DFT results

substitutional fluorine impurity (F_O) in amorphous InGaZnO4, O site, pre-defect nearest-neighbor distances 2.06 Å (In), 2.16 Å (Zn), 2.21 Å (In), 2.24 Å (In) by DD-PBE0 (remark: a learned potential made the glass; not checked against measurements; one site in one model; includes a lasting rearrangement of the glass) -> transition level below conduction band (+1/-1) -0.96 eV
a-In2O3 with interstitial O, at a site where it rests at charge 0 as a peroxide ion, with O bonded to In at 2.13 Å, and O bonded to In at 2.11 Å, In at 2.17 Å by DFT (r2SCAN) (remark: a learned potential made the glass; not checked against measurements, and a related check on crystals missed; a single hole may be bound too weakly; one site in one model; includes a lasting rearrangement of the glass) -> transition level below conduction band (0/-1) 0.33 eV, transition level below conduction band (-1/-2) 0.72 eV, transition level above valence band (0/-1) 0.73 eV, transition level above valence band (-1/-2) 0.33 eV
an O vacancy in amorphous In-Zn oxide (In:Zn = 5:1), 174-atom sample no. 5 by HISS (remark: a learned potential made the glass; not checked against measurements; corrected for the glass's own relaxation) -> transition level below conduction band (+2/0, between each charge's most stable site) -0.43 eV
O interstitial in amorphous In-Ga-Zn-O (In:Ga:Zn = 4:2:3), at a site where it rests at charge 0 as a peroxide ion, with O bonded to Ga at 1.96 Å, In at 2.19 Å, and O bonded to In at 2.09 Å, Zn at 2.19 Å, In at 2.64 Å by hybrid DFT (HSE06) (remark: a learned potential made the glass; not checked against measurements, and a related check on crystals missed; the RPA puts such levels lower in energy; one site in one model; includes a lasting rearrangement of the glass) -> transition level below conduction band (0/-2) 1.04 eV
oxygen vacancy in amorphous indium–gallium–zinc oxide (In:Ga:Zn atomic ratio 10:1:1), model 6 (177 atoms/cell) by DD-PBE0 (remark: a learned potential made the glass; not checked against measurements; corrected for the glass's own relaxation) -> transition level below conduction band (+2/0, between each charge's most stable site) -0.23 eV
F_O in amorphous In-Ga-Zn-O (In:Ga:Zn = 1:1:4), on a host O site, original nearest neighbours Ga (1.84 Å), Ga (1.88 Å), Zn (2.02 Å) and Zn (2.25 Å) by HISS (remark: a learned potential made the glass; not checked against measurements; one site in one model; includes a lasting rearrangement of the glass) -> transition level below conduction band (+1/-1) -0.64 eV
F_O in amorphous In-Ga-Zn-O (In:Ga:Zn = 2:3:1), at the oxygen site bound to gallium at 1.87 and 1.93 Å and to indium at 2.18 Å before defect formation by DFT (r2SCAN) (remark: a learned potential made the glass; not checked against measurements; one site in one model; in a larger cell the conduction band may take its electrons) -> transition level below conduction band (+1/-1) -1.46 eV
Cl_O in amorphous In-Ga-Zn-O (In:Ga:Zn = 2:2:1), at the oxygen site bound to gallium at 1.83 and 1.87 Å and to indium at 2.19 Å before defect formation by HISS (remark: a learned potential made the glass; not checked against measurements; one site in one model) -> transition level below conduction band (+1/-1) 0.02 eV
N_O in amorphous In-Ga-Zn-O (In:Ga:Zn = 1:3:2), on O site, pre-defect bond distances 1.82 Å to Ga and 1.99/2.00/2.02 Å to Zn by HSE06 (relaxed in HSE06) (remark: a learned potential made the glass; not checked against measurements, and a related check on crystals missed; one site in one model) -> transition level below conduction band (+1/0) 1.11 eV, transition level below conduction band (0/-1) 1.42 eV, transition level above valence band (+1/-1) 1.56 eV, transition level above valence band (+1/0) 1.72 eV, transition level above valence band (0/-1) 1.41 eV
Cl_O in amorphous In-Ga-Zn-O (In:Ga:Zn = 1:4:1), original O-site coordination: Ga, Zn and In at 1.82, 1.96 and 2.08 Å, respectively by HISS (remark: a learned potential made the glass; not checked against measurements; one site in one model; includes a lasting rearrangement of the glass) -> transition level below conduction band (+1/-1) -0.21 eV
interstitial O in amorphous Ga-Zn oxide (Ga:Zn = 1:2), at a site where it rests at charge 0 as a peroxide ion, with O bonded to Zn at 1.97 Å, Ga at 2.21 Å, Zn at 2.24 Å, and O bonded to Zn at 1.93 Å, Zn at 2.00 Å by HISS (remark: a learned potential made the glass; not checked against measurements, and a related check on crystals missed; a single hole may be bound too weakly; one site in one model) -> transition level below conduction band (0/-1) 1.19 eV, transition level above valence band (0/-1) 2.50 eV
N_O in amorphous In-Ga-Zn-O (In:Ga:Zn = 3:1:2), on O site, pre-defect bond distances 1.95 Å to Ga and 2.08/2.19/2.27 Å to In by hybrid DFT (HSE06) (remark: a learned potential made the glass; not checked against measurements, and a related check on crystals missed; the RPA puts such levels lower in energy; one site in one model) -> transition level below conduction band (+1/-1) 0.56 eV
O interstitial in amorphous In-Ga-Zn-O (In:Ga:Zn = 2:1:1), at a site where it rests at charge 0 as a peroxide ion, with O bonded to Zn at 2.09 Å, Zn at 2.13 Å, In at 2.36 Å, and O bonded to Ga at 1.95 Å, Zn at 2.08 Å, In at 2.36 Å by hybrid DFT (HSE06) (remark: a learned potential made the glass; not checked against measurements, and a related check on crystals missed; a single hole may be bound too weakly; one site in one model; includes a lasting rearrangement of the glass) -> transition level below conduction band (0/-1) 0.46 eV, transition level below conduction band (-1/-2) 1.49 eV, transition level above valence band (0/-1) 1.93 eV, transition level above valence band (-1/-2) 0.90 eV
oxygen vacancy in amorphous indium–gallium–zinc oxide (In:Ga:Zn atomic ratio 1:1:2), averaged over 4 sites whose O site has 2 Ga and 1 Zn neighbours by hybrid DFT (HSE06) (remark: a learned potential made the glass; not checked against measurements; the RPA puts such levels lower in energy; some of its traps are shallow in r2SCAN, and may ionise in a larger cell) -> transition level below conduction band (+2/0) -0.09 eV, transition level below conduction band (+2/0, with both charges kept at one site) -0.05 eV
amorphous indium gallium oxide (1:2 In:Ga) with one O replaced by Cl, at the oxygen site bound to gallium at 1.84 and 1.88 Å and to indium at 2.17 Å before defect formation by DD-PBE0 (remark: a learned potential made the glass; not checked against measurements; one site in one model; includes a lasting rearrangement of the glass) -> transition level below conduction band (+1/-1) -0.16 eV
N on O's site in amorphous In-Zn oxide (In:Zn = 1:3), at an O site originally bonded to Zn at 1.93 Å, Zn at 1.96 Å, In at 2.17 Å, Zn at 2.19 Å by HISS (remark: a learned potential made the glass; not checked against measurements, and a related check on crystals missed; one site in one model) -> transition level below conduction band (+1/-1) 0.90 eV, transition level above valence band (+1/-1) 2.06 eV
interstitial H in amorphous Ga-Zn oxide (Ga:Zn = 5:1), 174-atom sample no. 8 by HISS (remark: a learned potential made the glass; not checked against measurements) -> transition level below conduction band (+1/-1, between each charge's most stable site, counting only the hydride at -1) 0.10 eV, transition level below conduction band (+1/-1, between each charge's most stable site) 0.14 eV
amorphous indium zinc oxide (1:2 In:Zn) with one O replaced by N, on a fourfold-coordinated O site with Zn (1.92, 1.99, 2.08 Å) and In (2.10 Å) neighbors in the pristine host by DD-PBE0 (remark: a learned potential made the glass; not checked against measurements, and a related check on crystals missed; one site in one model) -> transition level below conduction band (+1/-1) 0.69 eV, transition level above valence band (+1/-1) 2.04 eV
N_O in amorphous In-Ga-Zn-O (In:Ga:Zn = 2:1:3), on O site, pre-defect bond distances to Ga/Zn/Zn = 1.78/1.88/1.97 Å by HISS (remark: a learned potential made the glass; not checked against measurements, and a related check on crystals missed; a single hole may be bound too weakly; one site in one model) -> transition level below conduction band (+1/0) 1.15 eV, transition level below conduction band (0/-1) 0.32 eV, transition level above valence band (+1/0) 2.00 eV, transition level above valence band (0/-1) 2.83 eV
F on O's site in amorphous In-Zn oxide (In:Zn = 1:5), at an O site originally bonded to Zn at 2.00 Å, Zn at 2.11 Å, In at 2.15 Å, In at 2.21 Å by DD-PBE0 (remark: a learned potential made the glass; not checked against measurements; one site in one model) -> transition level below conduction band (+1/-1) -0.50 eV
O interstitial in an amorphous In-Zn mixed oxide (In:Zn = 2:1 by moles of metal), site forming a peroxide in charge state 0, one O bonded to Zn (2.08 Å) and two In (2.18 and 2.44 Å), the other to two In (2.26 and 2.27 Å) by DD-PBE0 (remark: a learned potential made the glass; not checked against measurements, and a related check on crystals missed; a single hole may be bound too weakly; one site in one model; includes a lasting rearrangement of the glass) -> transition level below conduction band (0/-1) 0.60 eV, transition level below conduction band (-1/-2) 1.57 eV, transition level above valence band (0/-1) 1.99 eV, transition level above valence band (-1/-2) 1.02 eV
amorphous indium gallium oxide (2:1 In:Ga) with one O replaced by F, on a host O site, original nearest neighbours Ga (1.92 Å), Ga (1.93 Å), In (2.12 Å) and In (2.17 Å) by DFT (r2SCAN) (remark: a learned potential made the glass; not checked against measurements; one site in one model) -> transition level below conduction band (+1/-1) -1.79 eV
O interstitial in amorphous In-Ga-Zn-O (In:Ga:Zn = 3:1:1), at a site where it rests at charge 0 as a peroxide ion, with O bonded to In at 2.16 Å, In at 2.19 Å, and O bonded to In at 2.16 Å, In at 2.19 Å, Zn at 2.48 Å by HISS (remark: a learned potential made the glass; not checked against measurements, and a related check on crystals missed; a single hole may be bound too weakly; one site in one model) -> transition level below conduction band (0/-1) 0.93 eV, transition level below conduction band (-1/-2) 0.98 eV, transition level above valence band (0/-1) 2.08 eV, transition level above valence band (-1/-2) 2.03 eV
amorphous indium gallium oxide (3:1 In:Ga) with one O replaced by N, averaged over sites by HSE06 (relaxed in HSE06) (remark: a learned potential made the glass; not checked against measurements, and a related check on crystals missed; the RPA puts such levels lower in energy) -> transition level below conduction band (+1/-1) 0.50 eV